r2SCAN on HSE06 geometries gives Cr on Ga's site in zinc-blende GaP (space group F-43m) (charge 0, spin 3/2, about C3v symmetry, nucleus: P with 3 Ga at 2.35 to 2.38 Å and 1 Cr at 2.36 Å, 2.36 Å from the atom with the most spin, mean of 3 alike) a Voronoi spin population of the atom of -0.087 electrons.

r2SCAN on HSE06 geometries predicts that O-site C adjacent to interstitial Cu in low quartz (silicon dioxide) (charge +2, spin 1/2, about C1 symmetry, nucleus: C with 2 Si at 1.84 to 1.85 Å and 1 Cu at 2.11 Å, part of the defect and with the most spin) (remark: may be spin-contaminated) has a Voronoi spin population of the atom of 1.004 electrons.

PBEsol on HSE06 geometries gives O-site N adjacent to Hf-site Y in m-hafnia (charge +3, spin 1/2, on the O site with 3 Hf at a mean 2.08 Å, about C1 symmetry, nucleus: Hf with 7 O at 2.02 to 2.26 Å and 1 N at 2.58 Å, 2.58 Å from the atom with the most spin) a Voronoi spin population of the atom of 0.005 electrons.

DD-PBE0 on HSE06 geometries gives a substitutional Zn impurity adjacent to interstitial Cr in diamond cubic silicon (charge -1, spin 5/2, about C3v symmetry, nucleus: Si with 4 Si at 2.36 Å, 4.53 Å from the atom with the most spin, mean of 3 alike) a Voronoi spin population of the atom of 0.010 electrons.

HSE06 gives Si-site Mo in 3C-silicon carbide (3C polytype, charge +1, spin 1/2, about D2d symmetry, nucleus: Si with 4 C at 1.88 to 1.89 Å, 4.36 Å from the atom with the most spin, mean of 4 alike) a Voronoi spin population of the atom of 0.000 electrons.

r2SCAN on HSE06 geometries predicts that Ga-site Ge adjacent to O-site N in beta-gallium(III) oxide (charge +1, spin 1/2, on the Ga site with 4 O at a mean 1.84 Å and the O site with 3 Ga at a mean 1.87 Å, about C1 symmetry, nucleus: Ga with 4 O at 1.83 to 1.86 Å, 3.42 Å from the atom with the most spin) has a Voronoi spin population of the atom of -0.001 electrons.

PBEsol on HSE06 geometries predicts that Hg on Sn's site in rutile SnO2 (space group P42/mnm) (charge 0, spin 1, about D2h symmetry, nucleus: Sn with 6 O at 2.04 to 2.07 Å, 3.23 Å from the atom with the most spin, mean of 2 alike) has a Voronoi spin population of the atom of 0.000 electrons.

HSE06 predicts that Hf-site Cr in ordered Hf0.5Zr0.5O2 (space group Pc) (polar orthorhombic phase, Hf and Zr in alternate (001) planes, charge -2, spin 2, about C1 symmetry, nucleus: Zr with 7 O at 2.05 to 2.24 Å, 3.39 Å from the atom with the most spin) has a Voronoi spin population of the atom of 0.003 electrons, a s-orbital spin population in the atom's PAW sphere of 0.001 electrons and an atomic d spin population ρd (PAW sphere) of 0.002 electrons.